DFT results

magnesium tungsten nitride (Mg3WN4) [#121] / GGA-PBEsol / cell volume per atom: 12.9 Å^3/atom
intermetallic CaMgCu2Al2 [#164] / TM (remark: doubtful: it includes the strain energy of another functional's geometry) / formation enthalpy: -0.13 eV/atom
calcium aluminum niobium oxide (Ca2AlNbO6) [#225], lattice fixed to that of Sr2AlNbO6 / HSE / bulk modulus: 158 GPa
Ta4GaGeC2 [#187] / MACE-MPA-0 (machine-learned potential) / G_VRH: 109.0 GPa / Young's modulus E in the Hill approximation: 278.9 GPa / elastic stiffness c11: 351.9 GPa / elastic stiffness c12: 141.0 GPa / elastic stiffness c13: 155.6 GPa / elastic stiffness c33: 291.3 GPa